Simulation summary

| Compound | Space group | System | Theory | Calculated band gap [eV] |
|---|---|---|---|---|
| hafnium zirconium titanium oxide HfZrTi₂O₈ | P2/m | - | PBE | 1.49 |
| Mg₂Br₃I | P3m1 | uniaxial ε_[11-20] = +3%, ε⊥ = 0 | GW (G₀W₀@PBE) | 4.70 |
| tin magnesium oxide Sn₂MgO₃ | P4/nmm | - | LDA | 1.16 |
| PbCaZr2O6 | P4/mmm | - | r2SCAN | 3.36 |